Simulation summary

Within r2SCAN, BaSb3 [P21/c, No. 14] is found to have a lattice constant a of 7.151 Å, a unit-cell edge length b of 8.312 Å, a c-axis length of 10.36 Å, a calculated density of 5.583 g/cc, an average nearest-neighbor distance ⟨dNN⟩ of 3.030 Å and a β (conventional cell) of 103.9 °.
Within sX-LDA, Al3B2Sb5 [I-4m2, No. 119] is found to have a calculated direct gap Eg,dir of 0.469 eV.
Hg3ZnS2Se2 [P3m1] (+0.5% uniaxial strain along [1-100]) was studied in r2SCAN, where its energy difference ΔE with respect to the unstrained lattice equals 0.061 meV atom⁻¹ and its σ (uniaxial, tension positive) equals 0.185 GPa.
Within HSE06, Ti4C2AsSe [P-6m2, No. 187] is found to have a calculated E_gap of 0.00 eV.
PbCrF6 [Fm-3m] was studied in MACE-MPA-0 (machine-learned potential) (remark: without LO-TO splitting), where its highest optical phonon frequency at Γ equals 460 cm-1.
Within HSE06, CaCoNiGe2 [I-4m2, No. 119] (-1% equibiaxial strain in (001)) is found to have a density of states within about 0.2 eV of the Fermi energy of 0.375 states/eV per atom, a spin polarization near EF of 5.91 % and a maximum atom-resolved spin moment of 1.593 μ_B.
Within PBEsol, CdHg4Te5 [I-4] is found to have a lowest q = 0 optical phonon frequency ν_opt (minus sign if imaginary) of 25.37 cm-1.
Within r²SCAN+rVV10, Pb2SnS3 [Amm2, No. 38] (ε_[001] = -1.5%, uniaxial) is found to have a directional harmonic mean hole mass ⟨1/mh*⟩⁻¹ of 0.232 m_e, an energy difference ΔE with respect to the unstrained lattice of 1.117 meV atom⁻¹ and a σ (uniaxial, tension positive) of -0.919 GPa.
AgCu4Sn [F-43m] was studied in LDA, where its lowest q = 0 optical phonon frequency ν_opt (minus sign if imaginary) equals 83.70 cm-1.
Within LDA, Hf5S2Se6Te2 [P3m1] (+2.4% biaxial strain in the (0001) plane) is found to have a density of states within about 0.4 eV of the Fermi energy of 0.221 states/eV per atom.
Within r2SCAN, HgGe2SnTe4 [Cmmm, No. 65] is found to have an E_f of -0.06 eV per atom.
Within HSE06, AgPbSeF [P4/nmm, No. 129] (+2% equibiaxial strain in (001)) is found to have an εzz (z normal to the (001) plane) of -2.574 %.
TaTi4W5 [P4/mmm, No. 123] was studied in r²SCAN+D3(BJ)+SOC, where its mean atomic volume equals 15.8 Å³/atom.
Within r2SCAN, Ti5Pt [Cmmm, No. 65] (ε_[010] = +1%, uniaxial) is found to have a lattice constant a of 4.364 Å, a unit-cell edge length b of 13.91 Å, a c-axis length of 3.260 Å, a calculated density of 7.293 g/cc, an average nearest-neighbor distance ⟨dNN⟩ of 2.729 Å and a min. Ti–1NN distance of 2.723 Å.
Within SevenNet-l3i5 (machine-learned potential), CoNi4 [R-3m, No. 166] (ε_[0001] = +1.2%, uniaxial) is found to have an energy difference ΔE with respect to the unstrained lattice of 1.650 meV atom⁻¹ and a σ (uniaxial, tension positive) of 4.077 GPa.
Within PBEsol, PdAu2 [Cmcm, No. 63] is found to have an E_f of -0.09 eV per atom.